- orthorhombic Ti₂TaVSi₄ [Pmmm, #47]: PBEsol heat of formation -0.48 eV per atom
- trigonal Pb₃S₂Te [P3̄m1, #164]: PBE heat of formation -0.49 eV per atom
- hexagonal Ni₇Al₂Ge₂ [P6̄m2, #187]: MACE-MPA-0 (machine-learned potential) heat of formation -0.36 eV per atom
- Ti2Si3C3Sn2 [R3m]: rev-vdW-DF2 heat of formation 0.32 eV per atom
- galena (PbS): PBEsol heat of formation -0.55 eV per atom; vs expt.: formation enthalpy = -100 kJ/mol (298 K)
- monoclinic TeSe₅ [C2, #5]: rSCAN (remark: doubtful: it includes the strain energy of another functional's geometry) heat of formation 0.05 eV per atom
- trigonal ordered In₀.₅Ga₀.₅Sb [P3m1, #156]: PBE heat of formation -0.11 eV per atom
- Cr3GaO [Pm-3m]: PBE heat of formation -0.31 eV per atom
- ScI2 [Fm-3m]: rev-vdW-DF2 heat of formation -1.05 eV per atom
- monoclinic Lu₂Cr₁₂As₇ [Pm, #6]: PBE heat of formation -0.25 eV per atom
- cubic SnSiO₃ [Pm3̄m, #221]: r2SCAN heat of formation -1.88 eV per atom
- rhombohedral SrSc₂TiO₆ [R32, #155]: PBEsol heat of formation -3.18 eV per atom
- LiNbSe3 [P4mm]: r2SCAN+rVV10 heat of formation -0.73 eV per atom
- Mo2S3Se [P21/m]: r2SCAN+rVV10 (remark: doubtful: it includes the strain energy of another functional's geometry) heat of formation -0.97 eV per atom
- tetragonal Si₂CGe [P4̄m2, #115]: PBEsol heat of formation 0.28 eV per atom
- orthorhombic ordered Ba₀.₅Sr₀.₅RuO₃ [Imm2, #44]: PBE (remark: doubtful: it includes the strain energy of another functional's geometry) heat of formation -1.75 eV per atom